PbZn3Se4 in #215 by HSE06 (remark: without LO-TO splitting) → highest zone-center phonon 183 cm-1
YIn2Te2S2 in #8 by PBEsol → formation energy -0.81 eV/atom